Calculations on TaNb2Sb3 (space group Cm) with r2SCAN meta-GGA yield a ΔHf of -0.1 eV per atom.
Calculations on Ge2N4Si (space group I-42d) with HSE06@PBE yield a calculated energy gap of 3.8 eV.